First-principles data

DFT (r2SCAN) predicts that rhombohedral Yb(OH)₃ (R3̄) has an effective density of valence states at 300 K of 3.4e+20 per cm³, a distance to the next valence band of its spin of 0.00 eV and a distance to the valence top of the other spin of 0.61 eV. r2SCAN+rVV10 gives GdUH2I4 (P-6m2) an effective density of valence states at 300 K of 2.7e+20 per cm³, a distance to the next valence band of its spin of 0.00 eV and a distance to the valence top of the other spin of 2.21 eV.